We ran PBE0-D3(BJ) on the gas-phase reaction InBr → In + Br and found that its In-Br distance to the leaving ligand in the reactant is 2.560 Å, its total Wiberg-Mayer bond order to the leaving ligand is 1.03, its relaxed force constant of the bond that breaks is 131 N/m, its Bader charge on the leaving ligand in the reactant is -0.64 e and its electronic dissociation energy to unrelaxed fragments is 405 kJ/mol.